Calculated properties

C2MgN2Se2 (P21/c), under 3 GPa by HSE12s => calculated direct band gap 3.864 eV
MgCdS2 (Cm) by mTASK => calculated direct band gap 4.186 eV
AuGaP2Se6 (P-31c) by DFT (LDA) (remark: doubtful: the gap is so narrow that the bands may be crossed or inverted) => calculated direct band gap 0.132 eV
BaTi2O5 (Pnma), under uniaxial strain of +0.8% in the [010] direction by DFT-PBEsol => calculated direct band gap 2.940 eV